Computed values

[HSE06] MnNa2GeCl6 in R3: calculated E_g^dir = 4.33 eV
[r2SCAN] Ti5Co4Al in P4/mmm: d ln M/d ln V = 1.48, inverse volume compressibility = 150 GPa
[r2SCAN] Al4PdY in Cmcm: average Y Bader charge = 1.54 e, average Pd Bader charge = -3.67 e, average Al Bader charge = 0.53 e
[r2SCAN+U] K2Mn(SeO4)2·2H2O in P-1: mean-field ordering temperature = 16 K, Weiss temperature θ_W = -16 K
[r2SCAN+U] CoRuF5 in C2/c: average spin moment m_s per Co site including the moments it induces = 3 μB, average spin moment m_s per Ru site including the moments it induces = 1 μB
[r2SCAN] Sn4IrNi in P4/mmm: mean atoms-in-molecules (AIM) basin volume for Ni = 15.7 Å3, mean atoms-in-molecules (AIM) basin volume for Ir = 23.8 Å3, mean atoms-in-molecules (AIM) basin volume for Sn = 21.2 Å3
[r2SCAN+rVV10] HfU2Tl2Te6 in C2/m: DOS(E_F) (with SOC) = 0.12 per eV per atom
[r2SCAN] Fe4PrAs12 in Im-3: orbital-resolved DOS at E_F for Pr 5d (eV⁻¹ per Pr atom) = 0.073, orbital-resolved DOS at E_F for Fe 3d (eV⁻¹ per Fe atom) = 0.95, orbital-resolved DOS at E_F for As 4s (eV⁻¹ per As atom) = 0.007, orbital-resolved DOS at E_F for As 4p (eV⁻¹ per As atom) = 0.12
[r2SCAN] LiTiO5P in P-1: electron band mass = 6.40 m₀
[r2SCAN] HfMnAs in P21/m: D(E_F) = 0.46 per eV per atom
[r2SCAN] CuPd4Sb in Cmmm: ε″ (interband, 3 eV) = 8.5, ε″ (interband, 5 eV) = 5.9
[r2SCAN] Cu2LiP2 in I4/mmm: L* = 61, a* coordinate in CIELAB color space = -3, b* = -15, CIELAB chroma = 16
[r2SCAN] Ca2GaAl in P4/mmm: L* = 80, a* coordinate in CIELAB color space = 10, b* = -2, CIELAB chroma = 11
[r2SCAN] Ca6Si5N2 in Pmmn: nitrogen electric field gradient (V_zz) = 1.52 ×10²¹ V/m², asymmetry parameter of the electric field gradient at N = 0.88, N quadrupolar coupling magnitude = 0.753 MHz, highest zero-field quadrupole resonance frequency of the N nuclei = 0.730 MHz
[r2SCAN] InTaIr2 in P4/mmm: atomic volume = 16.4 A^3/atom
[r2SCAN] NbRhSb in F-43m: real part of the dielectric function at 633 nm = 18, absorptive part ε_2 of the complex permittivity for 633 nm light = 5.6
[r2SCAN] PtRh2Ru in C2/m: shortest Rh–Rh distance = 2.65 Å, closest Ru–Rh contact distance = 2.68 Å, shortest Pt–Pt distance = 2.70 Å
[r2SCAN] CaScZn2 in P4/mmm: ε″ (interband, 3 eV) = 13, ε″ (interband, 5 eV) = 4.1
[r2SCAN] Al2Sc6C in Fm-3m: real part of the dielectric function at 633 nm = -2.6, absorptive part ε_2 of the complex permittivity for 633 nm light = 16
[r2SCAN] Pd3Te2 in Ibam: L* = 79, a* coordinate in CIELAB color space = 2, b* = 6, CIELAB chroma = 7
[r2SCAN] GdAl2Si2 in P-3m1: absorption cross section per unit volume of a small sphere in water from 400 to 700 nm = 12 μm²/μm³, absorption cross section per unit volume of a small sphere in water from 700 to 1350 nm = 6.7 μm²/μm³
[r2SCAN] CuIr2Ni3 in Fddd: ρ × λ (worst axis) = 18.7 ×10⁻¹⁶ Ω m², charge-current spin polarization P_j = 22 %
[r2SCAN] Ga2CuY2 in P4/mbm: orbital-resolved DOS at E_F for Y 4d (eV⁻¹ per Y atom) = 0.92, orbital-resolved DOS at E_F for Cu 3d (eV⁻¹ per Cu atom) = 0.12, orbital-resolved DOS at E_F for Ga 4s (eV⁻¹ per Ga atom) = 0.025, orbital-resolved DOS at E_F for Ga 4p (eV⁻¹ per Ga atom) = 0.37
[r2SCAN+U shifted to the HSE06 gap] Sn2FeZnO6 in P1: n(0) = 2.03, high-frequency relative permittivity = 4.11, n(589 nm) = 2.08, long-wavelength refractive-index anisotropy = 0.036, double refraction for 589 nm light = 0.053, direct absorption onset at α = 1 μm⁻¹ = 3.11 eV
[r2SCAN] VTa3S6 in P6322: unsigned on-site spin magnetic moment (V, w/ SOC) = 1.85 μB
[r2SCAN+rVV10] C15H16N2O in Cc: oxygen electric field gradient (V_zz) = -13.5 ×10²¹ V/m², asymmetry parameter of the electric field gradient at O = 0.50, O quadrupolar coupling magnitude = 8.34 MHz, highest zero-field quadrupole resonance frequency of the O nuclei = 2.40 MHz
[r2SCAN+rVV10 shifted to the HSE06 gap] InLaBa3Se6 in R-3c: n(0) = 2.50, high-frequency relative permittivity = 6.23, n(589 nm) = 2.70, long-wavelength refractive-index anisotropy = 0.074, double refraction for 589 nm light = 0.098, direct absorption onset at α = 1 μm⁻¹ = 2.65 eV
[r2SCAN+rVV10] RbCs2Br3 in P-3m1: electron band mass = 0.39 m₀
[r2SCAN] AgLa4N2 in Cmcm: magnetization = 0.062 T, spin polarisation P(E_F) = 22 %
[r2SCAN+rVV10] ZnLiK2Br5 in Cmc21: calculated bandgap = 3.41 eV
[HSE06] PbBiNpO6 in P42nm: calculated E_g^dir = 2.15 eV, calculated energy gap including spin-orbit interaction = 1.87 eV, calculated lowest direct bandgap including spin-orbit interaction = 2.03 eV
[r2SCAN+rVV10] TiH2Te2 in C2/m: ε″ (interband, 0.5 eV) = 6.3, ε″ (interband, 0.75 eV) = 15, ε″ (interband, 1 eV) = 22, ε″ (interband, 1.25 eV) = 8.5, ε″ (interband, 1.5 eV) = 5.5, ε″ (interband, 2 eV) = 3.0